Computed values

Calculations on Sr₃Rh₈B₆ (#69) (structure optimized with r2SCAN, axes chosen so that c > b > a) with HSE06 + Boltzmann transport with a constant mean free path (remark: the same calculation in r2SCAN missed its lab check) yield a Hall carrier density at 295 K from the absolute value of the average Hall coefficient of 1.04 ×10²² cm⁻³ and a Hall mobility at 295 K normalized to a 1 nm mean free path of 2.30 cm²/Vs. With optB88-vdW//rev-vdW-DF2, we obtain for H abstraction from adsorbed SiHOC(CH₃)(CHC(CH₃)(O)), giving SiOC(CH₃)(CHC(CH₃)(O))* + H*, on Cu(111) (remark: the same calculation in rev-vdW-DF2 missed its lab check) an energy barrier for the surface reaction from the adsorbed initial state of 0.67 eV. With r2SCAN+rVV10, we obtain for the reaction N-H* + Ru(EtCp)2 → N-Ru(EtCp)* + EtCpH (Ru(EtCp)2 = bis(ethylcyclopentadienyl)ruthenium) at a full inhibitor layer of dichlorodimethylsilane (bound by SiMe2Cl2 + H* → SiC2H6Cl* + HCl; 2.6 per nm²), less one molecule per cell, on amorphous Si₃N₄, surface groups: 4.3 NH₂/nm² + 4.3 NH/nm² (A = 1.16 nm² per cell) (remark: one patch of a glass that a learned potential made; the slab has a lower form) a Bader charge of the reacting N atom at the transition state of -1.57 e, a Bader charge of the reacting H atom at the transition state of 0.33 e, a Bader charge of the reacting Ru atom at the transition state of 0.78 e and a Bader charge of the reacting C atom at the transition state of -0.15 e. Calculations on a C atom (in a molecule with no bond to the surface; bonded to 2 H, N and C; one of 4 alike) of intact adsorbed Hf(NEtMe)4 on silanol-terminated SiO₂ (α-cristobalite, (101) face) with 4.9 single ≡Si–OH sites per nm² (θ = 0.61 nm⁻²) with PBEsol ΔSCF on r2SCAN+rVV10 geometries (remark: not checked against measurements; at best metastable, as a reacted form is lower) yield a carbon 1s core-electron binding energy shift (ΔCEBE) from C bonded to 2 H, N and C in gaseous tetrakis(ethylmethylamino)hafnium of 0.05 eV. Calculations on the band of the Zn-O stretch of O bonded to two Hf and Zn (mixed with the motion of the slab's own bonds; 2 modes per cell) at the reacting site after the step O-H* + ZnEt2 → O-ZnEt* + C2H6 on hydroxylated monoclinic HfO₂(1̄11) with terminal and bridging OH densities of 2.3 and 2.3 nm⁻² respectively (in-plane cell area of 1.3 nm²) with PBEsol (remark: such values missed their lab check in r2SCAN+rVV10; the product may have lower forms; less sure, as it couples to atoms that were held) yield an intensity-weighted average harmonic wavenumber of 668 cm-1. Calculations on ordered S-for-N substitution (1 per 8 N sites) in AlN (#186) (B4 parent lattice, cell formula Al₈N₇S, cell symmetry P3m1, total charge 0, shear plane (101̄0), shear direction [1̄21̄0], all other stresses zero) with r²SCAN (remark: not checked against measurements; run without spin, though a magnetic state lies lower at the highest stress; earlier instabilities weren't tested) yield an ideal shear strength τ_max (first peak of true stress vs. strain) of 18.0 GPa, an engineering shear strain γm corresponding to the stress maximum of 22.8 % and a solute-induced relative change in the ideal shear strength (ISS) of the host of -9.5 %. With r2SCAN+rVV10, we obtain for the band of the O-H stretch of OH bonded to two Zr (4 modes per cell) at the reacting site before the step O-H* + MoO2Cl2 → O-MoO2Cl* + HCl on hydroxylated monoclinic ZrO2(-111), with 4.5 bridging OH per nm² (1.3 nm² cell) (remark: such values missed their lab check in r2SCAN+rVV10) an intensity-weighted average harmonic wavenumber of 3771 cm-1, a ν_anh (Morse estimate) of 3583 cm-1 and a harmonic frequency of the deuterated isotopologue (D replacing H) of 2743 cm-1. With HSE06 on r2SCAN geometries, we obtain for an In atom (neighbours O at 2.13, 2.13, 2.16 and 2.20 Å; nearest metal Zn at 2.82 Å; 3.67 Å from the defect) with the most spin in its sphere at an O vacancy holding one H (charge 0; as H on metal; the missing O was bonded to 1 In, 2 Ga and 1 Zn; nearest metals Ga at 1.8 Å, In at 2.5 Å, Ga at 2.6 Å, Zn at 2.6 Å and Zn at 3.3 Å) in low-density a-InGaZnO₄ model with ρ = 5.53 g·cm⁻³ (remark: not checked against measurements; a learned potential made the glass; it may ionize in a larger cell; this method's Ga and In couplings were 30 to 70% too small in two measured radicals; the isotropic part lacks core polarization; this form is never the stable one in HSE06) an isotropic part of the ¹¹⁵In hyperfine tensor of 4869 MHz, a ¹¹⁵In A-tensor principal value (smallest by absolute value) of 4763 MHz, a ¹¹⁵In hyperfine coupling tensor principal component (intermediate in magnitude) of 4767 MHz and an A_max(¹¹⁵In) (hyperfine principal value of largest magnitude) of 5078 MHz.